Computed values

formula & case & functional & remark & result \\
\hline
α-cristobalite SiO2(101) slab with single (Q3) silanols at a coverage of 4.9 nm⁻² & C atom (in C7H19HfN2O; bonded to 3 H and N; 3.1 Å above the adsorbate-free surface's top heavy atom) of the adsorbed product of the step O-Hf(NEtMe)3* + MeOH → O-Hf(NEtMe)2(OMe)* + HNEtMe (earlier: Hf(NEtMe)4 binds at O-H and loses NEtMe as HNEtMe), at a coverage of 0.61/nm² & PBEsol ΔSCF on r²SCAN+rVV10 geometries & its lab check passed, but had no case like this; the product may have lower forms & C 1s core-electron binding energy (CEBE) from the adsorbate-free substrate's vacuum level on a scale anchored to one measured line 291.06 eV \\
O(2×2)/Ru(0001) surface with hcp-site O at 1/4 ML coverage & C atom (bonded to 3 H and Si; C-Si 1.86 Å; one of 4 alike) of intact adsorbed SiMe3(NHSiMe3), at a coverage of 0.99/nm² & r²SCAN ΔSCF on r²SCAN+rVV10 geometries & its lab check passed, but had no case like this; the hole is probably overscreened in this small cell & C 1s XPS peak position on a Fermi-referenced binding-energy scale calibrated with one measured line 284.09 eV \\
hydroxylated (-111) face of monoclinic-phase HfO2 bearing 2.3 terminal and 2.3 bridging OH groups per square nanometer & C atom (in C8H11O2Si; bonded to H and 2 C; one of 5 alike) of the adsorbed product of the step O-H* + SiPh(OMe)3 → O-SiPh(OMe)2* + MeOH, at a coverage of 0.76/nm² & PBEsol ΔSCF on r²SCAN+rVV10 geometries & its lab check passed, but had no case like this; the product may have lower forms & C 1s core-electron binding energy (CEBE) from the adsorbate-free substrate's vacuum level on a scale anchored to one measured line 289.61 eV \\
clean (110) surface of molybdenum & C atom (bonded to 2 H and 2 C) of intact adsorbed Si(nPr)Cl3, at a coverage of 0.89/nm² & RPBE ΔSCF on r²SCAN+rVV10 geometries & its lab check passed, but had no case like this; at best metastable, as a reacted form is lower & C 1s XPS peak position on a Fermi-referenced binding-energy scale calibrated with one measured line 285.34 eV \\